Compound	Space group	Case	Theory	Result
trigonal Cu2 Ga2 Mg1 Sc1	P$\bar{3}$m1, No. 164	(11$\bar{2}$0) face, 4.2 Å film	DFT-PBEsol	N(E) within ~0.2 eV of E$_F$ 0.648 states/eV per atom
HfZr2TiN4	P4mm	Nb substituting for Zr (site 1 of 2), 1 in 8	SevenNet-0 (machine-learned potential)	substitutional energy 1.18 eV
trigonal nickel(II) perrhenate	P$\bar{3}$m1, No. 164	two-dimensional crystal, 1 layer	r²SCAN+rVV10	CBM depth below vacuum 5.14 eV
hexagonal Cu3 Si1 Ti2	P6$_3$/mmc, No. 194	-	DFT-PBEsol	S-wave velocity of the polycrystalline material 3.701 km s⁻¹; elastic Debye temperature θ$_D$ 520.7 K
orthorhombic Ba2 Cu1 F6	Cmce, No. 64	neutral fluorine-site vacancy (12-fold site), 36-atom cell, from the pure elements	DFT-r2SCAN	defect formation enthalpy ΔH$_f$ 4.26 eV
orthorhombic B2 Co1 Nb1	Pnma, No. 62	zinc at the cobalt position, 1 in 8	r²SCAN+rVV10	N(E) within ~0.4 eV of E$_F$ 0.476 states/eV per atom
HfCoAl2	-	(001) film, about 13 Å thick (on the ordered crystal's own axes), with Ga for the outermost Al	HISS	calculated VBM–CBM gap 0.00 eV
MgNi2Si2	I4/mmm	(100) surface, 11.4 Å film	HSE12s	workfunction 4.59 eV